[AM05+U] CaCrF4 in I4/mcm, in the ferromagnetic phase: magnetic moment = 0.7 μB/atom
[DFT-PBE] Eu2STe in P4/mmm, +2% [001] uniaxial strain: magnetic moment = 3.5 μB/atom
[DFT-HSE06] CoMoS2Se2, atomically thin sheet, in-plane uniaxial ε = -1.5%, ⊥ shortest lattice translation: magnetic moment = 0.2 μB/atom
[DFT-PBEsol] VOCl, sheet, +1% biaxial strain in its plane: magnetic moment = 0.7 μB/atom